Computed values

LiAg2MoO3F3 (R3); mBJ; calculated band gap: 2.7 eV
Au2InGa4 (C2/m); r2SCAN meta-GGA; calculated band gap: 0.0 eV
Co₂Zr₂HfSc₂ (P1, triclinic), uniaxial [100] strain of -2%; DFT (PBEsol); calculated band gap: 0.0 eV
TaYMgCaO₆ (F4̄3m, cubic); sX-LDA; calculated band gap: 4.5 eV
Co₃WMn (Cc, monoclinic), at the lattice parameters of TaWCo₃; HISS; calculated band gap: 0.0 eV
C₁₀O₁₀Mn₂ (C2/c, monoclinic), at the lattice parameters of C₁₀O₁₀Tc₂; HSE06 hybrid DFT; calculated band gap: 3.8 eV
MgBeZn4S6 (Cm), -1% uniaxial strain along [100]; evGW0@r2SCAN; calculated band gap: 4.4 eV
SiH2Br2 (C2/c); r2SCANh; calculated band gap: 6.0 eV
InAgTeSe (Cc, monoclinic), ordered, space group P1, 67% unlike pairs; r2SCAN meta-GGA; calculated band gap: 0.4 eV
CuPtRhTi (Pmmm, orthorhombic); SG4; calculated band gap: 0.0 eV
Bi₂Sb₂STe₅ (P2/m, monoclinic), +1.5% biaxial strain parallel to (001), zero out-of-plane strain; TASK; calculated band gap: 0.7 eV
ZrIn₂I₆ (P3̄1m, trigonal), at 3 gigapascals; DFT (PBEsol); calculated band gap: 0.2 eV
CuF₃ (C2/m, monoclinic), +1.5% shear deformation between [010] and [001]; HSE06+D3(BJ); calculated band gap: 3.2 eV
B₂Al₅P₇ (R3m, rhombohedral), at 4 gigapascals; HSE06 hybrid DFT; calculated band gap: 1.7 eV
LuCuO2 (R-3m); DFT-LDA; calculated band gap: 2.4 eV
Ba2Sr2Se3Te (Pmmm), -1% biaxial strain in the (001) plane; r2SCAN meta-GGA; calculated band gap: 2.2 eV
LuNiC2 (P4/nmm); r2SCAN meta-GGA; calculated band gap: 0.0 eV
WK₄O₅ (I4, tetragonal), +1% (110) biaxial strain; HSE06 hybrid DFT; calculated band gap: 4.7 eV
PtNi₃Rh₄Ge₄ (P4̄3m, cubic), at 9 gigapascals; vdW-DF-cx; calculated band gap: 0.0 eV
ordered Ba₀.₂₅Ca₀.₇₅S (Cmmm, orthorhombic); DFT-LDA; calculated band gap: 2.0 eV
SnFe₃S₂ (P6₃/mmc, hexagonal); rVV10+SOC; calculated band gap: 0.0 eV
NbTaPbO₆ (P1, triclinic); r2SCAN meta-GGA; calculated band gap: 3.0 eV
Ni3Fe (Pmmn), -3% biaxial strain in the (001) plane; DFT (PBEsol); calculated band gap: 0.0 eV
In₄Cu₄AgCo₃ (P3m1, trigonal); r2SCAN meta-GGA; calculated band gap: 0.0 eV